| compound | case | method | remark | solution energy (taking up bixbyite Sc2O3 and giving off monoclinic HfO2) [eV per Sc] | change on doping in the vacuum-level step (face near the dopants minus far face) [eV] |
|---|---|---|---|---|---|
| free-standing HfO<sub>2</sub> slab (parent phase: tetragonal P42/nmc, orientation: (101), cation layers: 6) | indexed with a = 3.6 Å, b = 3.6 Å, c = 5.2 Å, no adsorbates, Sc-doped in the first cation layer, 2 Sc on Hf sites and 1 O vacancy per 45 Å² cell | r²SCAN on r²SCAN+rVV10 geometries | not checked against measurements; includes the doped film's leaving its phase | -0.702 | 1.98 |